| Crystal | Space group | System | experiment | Theory | Remark | Electron affinity (EA) [eV] |
|---|---|---|---|---|---|---|
| boron nitride (BN) | No. 42 | two-dimensional (2D) nanosheet, 2 layers | BN (cubic, F-43m): electron affinity -0.3 eV | DFT-r2SCAN | - | 1.28 |
| (0001)-oriented β-silicon nitride surface | No. 176 | 5.9 Å film | Si3N4 (amorphous): electron affinity 2 eV | RPBE | - | 3.59 |
| bismuth oxysulfide (Bi2O2S) | No. 139 | (101) slab, 3.7 Å film | - | HSE06@PBE | - | 3.25 |
| Ga3SbTe6 | - | sheet | - | PBE0@PBE | - | 4.18 |
| chromium tribromide (CrBr3) | No. 148 | two-dimensional (2D) nanosheet, 2 layers | - | rev-vdW-DF2 | - | 4.91 |
| MgLa2TiO6 | P21/c | (010) surface, 5.7 Å film | - | DFT-PBE | - | 1.89 |
| strontium iron hydride (Sr2FeH6) | No. 225 | (111) slab, 17.2 Å film | - | DFT-PBEsol | doubtful | 1.22 |
| CdZnSSe | Pmc21 | (010) surface, 14.1 Å film | - | DFT (LDA) | - | 4.50 |
| (110)-oriented cubic boron arsenide surface | No. 216 | 15.2 Å film | - | DFT-r2SCAN | - | 4.75 |
| MgInAlO4 | R3m | (11-20) surface, 6.6 Å film | - | DFT-PBEsol | - | 4.00 |
| BiSbSeTe2 | - | two-dimensional (2D) nanosheet | - | DFT-PBE | doubtful | 4.85 |
| hafnium platinum silicide (HfPtSi) | No. 216 | (110) slab, 10.8 Å film | - | PW91 | - | 3.65 |